DFT results

According to MACE-MPA-0 (machine-learned potential), Lu2Zr2O7 pyrochlore (remark: without LO-TO splitting) has a highest zone-center phonon of 762 cm-1. According to DFT-r2SCAN, YZn2Ge (P4/mmm) (+2.4% biaxial strain in the (001) plane) (remark: without LO-TO splitting) has a highest zone-center phonon of 203 cm-1. According to DFT-PBEsol, Ba2CuPtGe6 (Amm2) (remark: without LO-TO splitting) has a highest zone-center phonon of 220 cm-1. At the DFT-r2SCAN level, CdZn3SeTe3 (Amm2) (remark: without LO-TO splitting) shows a highest zone-center phonon of 192 cm-1. At the evGW@r2SCAN level, Sr3Ti2SnO9 (P-3m1) (-3.6% uniaxial strain along [11-20], other dimensions held) shows a calculated band gap of 5.42 eV. According to r2SCAN+D3(BJ), InSiS3 (P-31m) (remark: without LO-TO splitting) has a highest zone-center phonon of 592 cm-1. According to DFT-PBEsol, ordered Mg0.2Cd0.8O (I4/m) has a density of states within about 0.2 eV of the Fermi level of 0.128 states/eV per atom, a shear modulus (Hill average) of 55.16 GPa, a Young's modulus (Hill average) of 146.9 GPa, an elastic constant C11 of 213.1 GPa, an elastic constant C12 of 110.5 GPa and an elastic constant C13 of 111.0 GPa. At the MS0 level, Hf4CF3 (Pm-3m) (on the lattice of Hf4CN3) shows a density of states within about 0.2 eV of the Fermi level of 0.407 states/eV per atom. According to DFT-r2SCAN, Ag2HgBr2I2 (P1) (+1.5% biaxial strain in the (010) plane, other dimensions held) has a calculated band gap of 1.60 eV. According to DFT (LDA), BaMgZnGa2 (I-4m2) (uniaxial [110] strain of -1%) has a density of states within about 0.2 eV of the Fermi level of 0.467 states/eV per atom. According to vdW-DF3-opt1, Al3PAs2 (I-4m2) (at 1 GPa) has a volume of 21.8 Å³/atom. According to HSEsol, MgLu2HfO6 (R-3) has an elastic Debye temperature of 421.1 K.